First-principles data

beta-Al2TiO5 (Cmcm), Mn-on-Ti substitution (MnTi), 1/6 substitution | DFT-r2SCAN | substitution energy: 4.34 eV
β-Li3TaO4, vanadium-on-Ta substitution, 1/4 substitution | DFT-r2SCAN | lattice constant a: 8.387 Å | lattice constant b: 8.402 Å | lattice constant c: 9.230 Å | mean distance from the doped site to its 6 nearest neighbours: 1.929 Å | change in volume per atom: -2.353 %